Simulation summary

formula & case & functional & remark & result \\
\hline
AlMe2Cl adsorbed on AlN(0001), with NH2 on three in four of the top Al atoms and NH3 on the rest & associative (non-dissociative) adsorption at 1.00 nm⁻² & RPA@PBEsol//r²SCAN+rVV10 & not checked against measurements; the slab has an unscreened polarization field; counts from the monomer, though the vapour can be largely dimers & adsorption energy (negative if bound) -1.14 eV \\
substrate-free HfO$_{2}$ film with a thickness of 2 cation layers, cut parallel to the (100) plane of the polar Pca21 crystal & polar axis ∥ c, double-sided H$_{2}$O adsorption at 2 per 25 Å² per face & HSE06 on r²SCAN+rVV10 geometries & the same calculation in r2SCAN+rVV10 missed its lab check & surface energy (mean of both faces, relative to the crystal and free H2O at 0 K) 0.02 J/m2 \\
Sb adatom on a free-standing 1H-WSe$_{2}$ monolayer containing a single top-layer Se vacancy & TS for passing through the sheet & r²SCAN+rVV10 & - & net spin moment 1 μB \\
an isolated pair of neutral Ga and Pd atoms & lowest electronic state found, head-on collision, by centre-of-mass energy & scalar-relativistic CCSD(T) & not checked against measurements & distance of closest approach (at 1 eV) 1.760 Å; distance of closest approach (at 3 eV) 1.684 Å; distance of closest approach (at 10 eV) 1.532 Å; distance of closest approach (at 30 eV) 1.338 Å; distance of closest approach (at 100 eV) 1.096 Å; distance of closest approach (at 300 eV) 0.856 Å \\
initially clean Si(100)-p(2×2) (asymmetric dimers) with 5.1 H/nm² added & recoil ejection of SiH from the surface, SiH with 3 Si-Si bonds to the surface given a translational kick straight out along the normal, its Si starting 1.39 Å under the highest atom, in a 1.18 nm² cell at 0 K & r²SCAN & - & mean length of its Si-Si bonds to the surface (before the kick) 2.37 Å; Si-H bond length within the group (before the kick) 1.49 Å; total Bader charge of the group (before the kick) 0.10 e \\
amorphous InGaZnO4 (cooled at 3 K/ps) & O atom (bonded to 2 In and 1 Ga; 3.25 Å from the defect) at an O vacancy holding one H (charge -1; as H on metal; the missing O was bonded to 1 In and 2 Ga; nearest metals Ga at 1.6 Å, In at 1.6 Å, Ga at 2.2 Å, In at 3.1 Å and Ga at 3.6 Å) & HSE06 on r²SCAN geometries & such values missed their lab check; a learned potential made the glass; metals trap two of the electrons, and in HSE06 such forms are almost never as stable as charge +1 & quadrupole coupling C_Q of ¹⁷O 5.13 MHz \\
single interstitial Cu atom in a-MoN & atom relaxed after insertion at the largest voids, unweighted mean over sites & r²SCAN & this method missed its lab check; a learned potential made the glass; some hops end in hardly any well; single hops understate the barrier to diffusion & barrier of the easiest single hop 0.95 eV; solution energy at the easiest hop's saddle (against bulk Cu) 1.90 eV \\
chain-C6 adsorbed on Si-terminated IrSi(011) (axes b < a < c) & chain-C6: a chain of bare carbon atoms & rev-vdW-DF2 & - & shortest bond from adsorbate C to surface Si 1.81 Å; shortest bond from adsorbate C to surface Ir 2.03 Å; longest C-C bond length within the adsorbate 1.38 Å \\
gas-phase reaction NiMe2(tmeda) → NiMe(tmeda) + Me & tmeda: tetramethylethylenediamine & a collision-limit estimate on ωB97M(2)//PBE0-D3(BJ) & not checked against measurements; far from the other functionals & log10 of an upper bound on the high-pressure rate constant in s⁻¹ (200 °C) -7.8; log10 of an upper bound on the high-pressure rate constant in s⁻¹ (300 °C) -3.0; log10 of an upper bound on the high-pressure rate constant in s⁻¹ (400 °C) 0.4 \\
amorphous SiO$_{2}$ surface with 4.1 OH groups per nm² & band of the antisymmetric Si-O stretch of O bonded to two Si (one mode per cell) at the reacting site before the step O-H* + O-SiCl3* → (O)2SiCl2* + HCl (earlier: SiCl4 binds at O-H and loses Cl as HCl), 1.5 nm² supercell & r²SCAN+rVV10 & such values missed their lab check in r2SCAN+rVV10; one small patch, and a learned potential made the glass & harmonic wavenumber 1111 cm-1; harmonic wavenumber with D in place of H 1102 cm-1 \\
gas-phase dissociative ionization e⁻ + SnMe2(OH) → SnMe(OH) + CH3⁺ + 2 e⁻ & - & CCSD(T)//ωB97X-D3(BJ) & not checked against measurements & thermochemical threshold energy at 0 K 11.02 eV \\
amorphous In-Ga-Zn oxide (In:Ga:Zn = 2:2:1) & O atom (bonded to 2 In and 1 Ga; 3.92 Å from the defect) at interstitial H (charge -1; as H on metal; nearest metals In at 1.9 Å, In at 2.0 Å, Zn at 2.5 Å, Ga at 2.7 Å and Zn at 3.1 Å) & LAK on r²SCAN geometries & such values missed their lab check; a learned potential made the glass; usually not the lowest form at this charge; includes a lasting rearrangement of the glass & quadrupole coupling C_Q of ¹⁷O 3.91 MHz \\